Calculated properties

L21 TiPd₂Al (110) surface, 6.6 Å thick by r2SCAN (remark: doubtful) → D(E) averaged from about 0.2 eV below to about 0.2 eV above EF 0.550 states/eV per atom
Mg₂Cd₂STe₃ (010) surface (Cm), 8.9 Å thick by r2SCAN → computed band gap 2.44 eV
Cd₆HgTe₇ (R3m), V_Cd× defect (site 6 of 6), 42 atoms per supercell, pure elements as reference by PBEsol → ΔEf 2.31 eV
ZrTiTe4 (P2/m), Sn substituting for Ti, 1 in 4 by MS1 (remark: doubtful: it includes the strain energy of another functional's geometry) → energy of substitution 2.24 eV
AgTl₃Te₂ (P2₁/c), Te_Tl× defect (8-fold site), 24 atoms per supercell, pure elements as reference by HSE06 (remark: doubtful: it includes the strain energy of another functional's geometry) → ΔEf 1.41 eV
LuBiO₄ (C2/c) by PBEsol → V/N 12.6 A^3/atom
MnFe₂Co₃ (010) surface (Cmmm), 6.0 Å thick by PBEsol → D(E) averaged from about 0.2 eV below to about 0.2 eV above EF 1.124 states/eV per atom, spin polarisation in the vicinity of the Fermi level -21.84 %, maximum spin magnetic moment on a single atom 2.780 μB
Ti₃Fe (Pm3̄n) by LDA → D(E) averaged from about 0.4 eV below to about 0.4 eV above EF 1.671 states/eV per atom
CaBiBS₄ (C2/m) by GLLB-SC (remark: doubtful) → directional harmonic mean hole mass ⟨1/mh*⟩⁻¹ 0.680 m0
Co₃Ni₂Cu₅ (P3m1), Fe_Cu defect (site 1 of 5), Fe doping level: 20% by HSEsol → D(E) averaged from about 0.4 eV below to about 0.4 eV above EF 0.425 states/eV per atom, spin polarisation in the vicinity of the Fermi level -47.37 %, net spin magnetic moment per cell 10.14 μB, maximum spin magnetic moment on a single atom 3.149 μB
MnRuNiAl (110) surface (F4̄3m), 6.2 Å thick by SOGGA (remark: doubtful: it includes the strain energy of another functional's geometry) → surface energy per unit area 2.47 J/m2
ZrNiSi (001) surface (I4/mmm), 6.5 Å thick by rMS-RPBEl → D(E) averaged from about 0.2 eV below to about 0.2 eV above EF 1.374 states/eV per atom
TaMo₄N₅ (Amm2), Nᵢ× defect, 50 atoms per supercell, pure elements as reference by vdW-DF3-opt2 (remark: doubtful: it includes the strain energy of another functional's geometry) → ΔEf 3.95 eV
ZnCd₄S₂Te₃ (Cm) by PBEsol (remark: doubtful: the gap is so narrow that the bands may be inverted) → directional harmonic mean hole mass ⟨1/mh*⟩⁻¹ 0.407 m0
silver indium selenide (AgInSe₂) (R3̄m), Co_Ag defect, substituted fraction x = 1/7 by r2SCAN → unit-cell parameter a 3.984 Å, lattice parameter c 19.46 Å, mean distance between the dopant and its 6 nearest neighbours 2.515 Å, lattice volume change on a per-atom basis -1.207 %
TaSnSe2 (P63/mmc), (11-20) surface, 5.1 Å film by rev-vdW-DF2 → computed band gap 0.00 eV
Pd5Zn4Al (P4/mmm) by optB88-vdW → D(E) averaged from about 0.2 eV below to about 0.2 eV above EF 0.381 states/eV per atom
Al₂B₃P₄As (R3m) by r²SCAN+D4 → V/N 15.3 A^3/atom
Ca2PdAu (P21/m), (010) surface, 8.9 Å film by r2SCAN → E_vac − EF 2.99 eV
SiSTe (P2₁/c) by MS0 (remark: doubtful: it includes the strain energy of another functional's geometry) → formation energy per atom -0.33 eV/atom
HfTiTe₄ (Imma) by PET-OMAD-S (machine-learned potential) → lowest zone-center optical phonon frequency (negative if imaginary) 54.51 cm-1
Hf4NbVGe4 (P4/m) by PBEsol → bulk modulus K 159 GPa
MgBeZn₂Te₄ (112̄0) surface (P3m1), 10.6 Å thick by HSE06 → surface energy per unit area 0.21 J/m2
lead dioxide (PbO₂) (Pnma), Cd_Pb defect, Cd doping level: 12.5% by HSE12s → D(E) averaged from about 0.4 eV below to about 0.4 eV above EF 0.181 states/eV per atom
Mn₂GeI₆ (P3̄1m), atomically thin sheet, 1L by PBEsol+DMFT (remark: not the ground state) → maximum PM-phase persistent d-shell moment 4.877 μB, maximum instantaneous local moment of a d shell 4.889 μB
SrPt₃Si₂ (P6/mmm), Sb_Si defect, Sb doping level: 16.7% by v2-sregTM → D(E) averaged from about 0.4 eV below to about 0.4 eV above EF 0.493 states/eV per atom
Ag₂SnSTe₂ (Cmc2₁) by PET-OMAD-S (machine-learned potential) → V/N 29.1 A^3/atom
Pt₆Pd₅Ga (001) surface (Immm), 11.7 Å thick by PBEsol → D(E) averaged from about 0.2 eV below to about 0.2 eV above EF 1.356 states/eV per atom
Rb2AcYSe4 (P2/m), I substituting for Se (next to 2 Ac, 3 Rb and 1 Y), 1 in 16 by LDA → computed width of the largest electronic gap close to EF 2.015 eV, computed ε(lowest unoccupied) − ε(highest occupied) 0.000 eV
PdSn (112̄0) surface (P6₃/mmc), 4.1 Å thick by HSE06 (remark: doubtful) → D(E) averaged from about 0.2 eV below to about 0.2 eV above EF 0.511 states/eV per atom
Ca4LaY3Ir4Zn4 (C2) by PBEsol → D(E) averaged from about 0.4 eV below to about 0.4 eV above EF 0.628 states/eV per atom, mixing enthalpy with respect to Amm2 CaLaIrZn and Amm2 CaYIrZn 0.387 meV atom⁻¹
InGaS2 (I4/mcm), neutral S interstitial, 32-atom cell, from the pure elements by r²SCAN-L (remark: doubtful: it includes the strain energy of another functional's geometry) → ΔEf 1.68 eV